anatase polymorph of TiO2 with 1 In and 1 Ta incorporated substitutionally at Ti sites for every 16 formula units, cell relaxed to zero stress, most favorable configuration found, in space group Pm / PBEsol (remark: not checked against measurements) / lowest Γ-point optical phonon frequency (48-atom cell, no LO-TO splitting) 53 cm-1 / maximum zone-center optical frequency ω_max for the 48-atom cell excluding LO-TO splitting 871 cm-1
MgO in the rock-salt structure with Be occupying 12 of the 16 Mg sites in the cell, lowest-energy arrangement identified, zero stress, space group C2/m / PBEsol (remark: not checked against measurements; the rock-salt cell is probably only metastable; the structure is a saddle, not a minimum; a negative frequency is imaginary) / lowest Γ-point optical phonon frequency (32-atom cell, no LO-TO splitting) -231 cm-1 / maximum zone-center optical frequency ω_max for the 32-atom cell excluding LO-TO splitting 885 cm-1
anatase TiO2 with 1 Zn for Ti and 2 F for O in 16 formula units, lowest arrangement found, stress-free, space group P-4m2 / PBEsol (remark: not checked against measurements) / lowest Γ-point optical phonon frequency (48-atom cell, no LO-TO splitting) 68 cm-1 / maximum zone-center optical frequency ω_max for the 48-atom cell excluding LO-TO splitting 868 cm-1
Ruddlesden-Popper Sr4Ti3O10 with 1 Pb for Sr in 2 formula units, stress-free, space group P1 / PBEsol (remark: not checked against measurements) / lowest Γ-point optical phonon frequency (34-atom cell, no LO-TO splitting) 47 cm-1 / maximum zone-center optical frequency ω_max for the 34-atom cell excluding LO-TO splitting 814 cm-1